DFT results

When the P_As defect in a sheet of Ni₅AsTe₂ (1 in 4) is calculated with DFT-r2SCAN (remark: doubtful: the reference from which the result counts may be unsound), the relative change in area per atom is 6.662 %.